According to GGA-PBE, a neutral Ta vacancy (site 2 of 2) in Ta3NbC4 in I4/mmm (32-atom cell) has a N(E) within ~0.4 eV of E_F of 0.310 states/eV per atom. According to r²SCAN, Zr2W3Ti3Si8 in Pmm2, orthorhombic has a N(E) within ~0.4 eV of E_F of 0.500 states/eV per atom. At the GGA-PBE level, SrN2 in I4/mmm, tetragonal shows a N(E) within ~0.4 eV of E_F of 0.537 states/eV per atom. At the vdW-DF-cx level, La2CoIn8 in P4/mmm, tetragonal shows a N(E) within ~0.4 eV of E_F of 0.481 states/eV per atom. According to r2SCAN+rVV10, LiTi3S6 in P-3m1, trigonal has a N(E) within ~0.4 eV of E_F of 0.336 states/eV per atom. According to GGA-PBEsol, a neutral antimony vacancy in NaSb2 in Fd-3m, cubic (48-atom cell) (remark: doubtful) has a N(E) within ~0.4 eV of E_F of 0.231 states/eV per atom. According to r²SCAN, N substituting for B (site 3 of 3) in Ta5B6 in Cmmm (16.7% N) has a N(E) within ~0.4 eV of E_F of 0.256 states/eV per atom. At the r²SCAN level, Hf4CN3 in Pm-3m, cubic shows a N(E) within ~0.4 eV of E_F of 0.238 states/eV per atom. According to GGA-PBEsol, arsenic-site lead in YCuAsP in P4/nmm, tetragonal (25% Pb) (remark: doubtful) has a N(E) within ~0.4 eV of E_F of 0.255 states/eV per atom. At the GGA-PBE level, titanium-site tin in TiAlO3 in R-3, rhombohedral (1 in 8) shows a N(E) within ~0.4 eV of E_F of 0.210 states/eV per atom, a spin polarisation of the electronic states near the Fermi level of 74.33 %, a total spin moment m_s of the cell of 8 μB and a highest spin moment of any atom of 0.782 μB. According to r²SCAN, BaSrBi6 in P4/mmm has a N(E) within ~0.4 eV of E_F of 0.538 states/eV per atom. According to GGA-PBEsol, a neutral Si-on-Ni antisite in CoNi3Si8 in Pm-3m (24-atom cell) has a N(E) within ~0.4 eV of E_F of 0.269 states/eV per atom. At the GGA-PBE level, BePbP2 in R3m, rhombohedral shows a N(E) within ~0.4 eV of E_F of 0.098 states/eV per atom. At the r2SCAN+rVV10 level, Pt2CoNiCu4Al8 in Fmm2, orthorhombic shows a N(E) within ~0.4 eV of E_F of 0.287 states/eV per atom. According to revPBE, TiZr2NbO8 in Pmmm, orthorhombic (remark: doubtful) has a N(E) within ~0.4 eV of E_F of 0.289 states/eV per atom and a spin polarisation of the electronic states near the Fermi level of 41.74 %. At the WC level, V substituting for Ti in FeB-type TiSi in Pnma (12.5% V) shows a N(E) within ~0.4 eV of E_F of 0.467 states/eV per atom. According to r²SCAN, WCo2 in Fd-3m has a N(E) within ~0.4 eV of E_F of 1.054 states/eV per atom, a spin polarisation of the electronic states near the Fermi level of -29.21 % and a highest spin moment of any atom of 1.893 μB. According to GGA-PBEsol, SnGe2CSi8 in Cm has a N(E) within ~0.4 eV of E_F of 0.101 states/eV per atom. According to GGA-PBEsol, Ba2BiPbO6 in C2/m, monoclinic has a N(E) within ~0.4 eV of E_F of 0.099 states/eV per atom. According to GFN1-xTB (tight binding), a neutral molybdenum vacancy in NbMoSe4 in P-6m2, hexagonal (24-atom cell) (remark: doubtful: it relaxed to a cell whose proportions differ from the given one's by over 8%) has a N(E) within ~0.4 eV of E_F of 0.855 states/eV per atom. According to DFT-LDA, ordered Ta0.5Nb0.5Co3 in P-6m2, hexagonal has a N(E) within ~0.4 eV of E_F of 1.163 states/eV per atom. According to DFT-LDA, VMo3Te8 in Pm, monoclinic has a N(E) within ~0.4 eV of E_F of 0.403 states/eV per atom. At the GGA-PBEsol level, a neutral Ta vacancy in TaSi2 in P3112 (27-atom cell) shows a N(E) within ~0.4 eV of E_F of 0.291 states/eV per atom. According to r²SCAN, HfN in I4/mmm, tetragonal (under +0.75% of biaxial strain in the (001) plane) has a N(E) within ~0.4 eV of E_F of 0.295 states/eV per atom. At the GGA-PBE level, aluminum-site indium in full-Heusler VMn2Al (1 in 8) (remark: doubtful) shows a N(E) within ~0.4 eV of E_F of 0.687 states/eV per atom, a spin polarisation of the electronic states near the Fermi level of -78.95 %, a total spin moment m_s of the cell of 15.95 μB and a highest spin moment of any atom of 1.424 μB. At the GGA-PBE level, Bi substituting for Mo in a sheet of WMoTe4 (1 in 6) shows a N(E) within ~0.4 eV of E_F of 0.354 states/eV per atom. At the DFT-LDA level, a neutral silicon vacancy (site 5 of 6) in Si2CGe in P3m1, trigonal (36-atom cell) shows a N(E) within ~0.4 eV of E_F of 0.186 states/eV per atom. According to WC, a neutral O interstitial in MnB2 in P6/mmm (24-atom cell) has a N(E) within ~0.4 eV of E_F of 0.380 states/eV per atom, a spin polarisation of the electronic states near the Fermi level of 1.68 % and a total spin moment m_s of the cell of 0.955 μB. According to PBE+D3(BJ), Ta2Pt2S5ClSe2 in P3m1, trigonal (far pair) (remark: doubtful: the cells may differ in a second way, such as a distortion that only some of them made, so their differences needn't come from the stated change) has a N(E) within ~0.4 eV of E_F of 0.382 states/eV per atom. At the rev-vdW-DF2 level, SnPt2Se6 in P-3m1 shows a N(E) within ~0.4 eV of E_F of 0.222 states/eV per atom. At the GGA-PBEsol level, P substituting for N (next to 1 Hf and 5 Zr) in HfZrN2 in P4/nmm (1 in 16) shows a N(E) within ~0.4 eV of E_F of 0.315 states/eV per atom. According to RPBE, a neutral titanium vacancy in rocksalt TiC (32-atom cell) has a N(E) within ~0.4 eV of E_F of 0.249 states/eV per atom.